When CdHgCl2Br2 (P21/m) (P21/m order with 0% unlike pairs) is calculated with PET-OMAD-S+D3(BJ) (machine-learned potential), the atomic volume is 25.6 Å^3/atom.

We ran PBEsol on monoclinic SiWO₅ (No. 6) (+1.5% biaxial strain in the (001) plane) and found that its atomic volume is 13.9 Å^3/atom.

We ran r²SCAN on tetragonal potassium tetrafluoroargentate(II) (K₂AgF₄) (No. 139) and found that its cell parameter a is 4.258 Å, its c is 13.45 Å, its ρ_calc is 3.570 g/cm^3, its mean distance to the closest neighbouring atom is 2.278 Å, its minimum first-shell coordination distance d_min of F is 2.129 Å and its longest center-to-vertex distance in the F coordination polyhedron is 2.236 Å.

When orthorhombic BaHfInSi₂ (No. 65) (on the lattice of BaHfInGe2) is calculated with PBE, the electronic density of states near the Fermi level (within about 0.2 eV) is 0.411 states/eV per atom.

When rhombohedral SrAg₂ZrSn₂ (No. 160) (-0.8% biaxial strain in the (0001) plane) is calculated with MACE-MPA-0 (machine-learned potential), the atomic volume is 25.8 Å^3/atom.

When orthorhombic Sr₂SbNbO₆ (No. 25) is calculated with PBEsol, the electronic density of states near the Fermi level (within about 0.2 eV) is 0.293 states/eV per atom.

When Ti4Co7Ge3Si3 (R3m) is calculated with LDA (remark: doubtful: it includes the strain energy of another functional's geometry), the formation energy per atom is -0.74 eV per atom.

When rhombohedral LiPt₂In₃ (No. 160) is calculated with PBE, the ρ_calc is 9.417 g/cm^3, the mean distance to the closest neighbouring atom is 2.724 Å, the cell parameter a is 4.526 Å, the c is 22.12 Å and the mean distance between the lithium site and the 4 closest atoms is 2.794 Å.

When triclinic Zr₇As₄O₈ (No. 2) is calculated with PBEsol (remark: doubtful: the gap is so narrow that the bands may be crossed or inverted), the calculated smallest direct gap is 0.221 eV.

We ran r²SCAN on trigonal neodymium oxyselenide (Nd₂O₂Se) (No. 164) and found that its maximum atom-resolved spin moment is 2.678 μ_B.

We ran SCAN on trigonal TaMo₂N₃ (No. 164) (at 6 GPa) and found that its electronic density of states near the Fermi level (within about 0.2 eV) is 0.539 states/eV per atom.

When cesium tin(IV) iodide double perovskite (-1% uniaxial strain along [001]) is calculated with r²SCAN, the ρ_calc is 4.599 g/cm^3, the mean distance to the closest neighbouring atom is 3.171 Å, the minimum first-shell coordination distance d_min of I is 2.880 Å, the longest center-to-vertex distance in the I coordination polyhedron is 2.887 Å and the ⟨ε_⊥⟩ is 0.383 %.